Calculated properties

HSE06 hybrid DFT predicts that Al on Hf's site in a stack of monoclinic HfO2(010) between TiN(001) electrodes with 3.7 more O per nm² (monoclinic HfO2 region, 10.8 Å away from the last atomic plane of the electrode at interface 2, bonded to 7×O, 9.4×10¹³ cm⁻²) (remark: one site in one model) has an equilibrium defect charge state at the electrode's Fermi level of -1 e, a ΔN_Bader of the electrode due to the defect (positive for electrons gained) of -0.47, a shortest interatomic distance from the Al atom to a bonded neighbor, O of 1.85 Å and an aluminum Bader charge of 2.59 e.
LAK predicts that H_i in a supercell of m-ZrO2(010) between TiN(001) electrode slabs with an added 5.5 O per nm² (monoclinic ZrO2 side of interface 1, 7.6 Å from the outer electrode plane, sheet density 9.2×10¹³ cm⁻²) (remark: one site in one model) has an equilibrium defect charge state at the electrode's Fermi level of 1 e, a ΔN_Bader of the electrode due to the defect (positive for electrons gained) of 0.38 and a hydrogen Bader charge of 0.58 e.
r2SCAN meta-GGA gives interstitial H in a stack of monoclinic HfO2(010) between Mo(110) electrodes with 5.6 more O per nm² (10.4 Å from the electrode's outer plane at interface 2, in the monoclinic HfO2, 9.4×10¹³ per cm²) (remark: one site in one model) an equilibrium defect charge state at the electrode's Fermi level of -1 e, a ΔN_Bader of the electrode due to the defect (positive for electrons gained) of -0.37, a hydrogen Bader charge of -0.53 e and a shortest interatomic distance from the H atom to a bonded neighbor, Hf of 1.97 Å.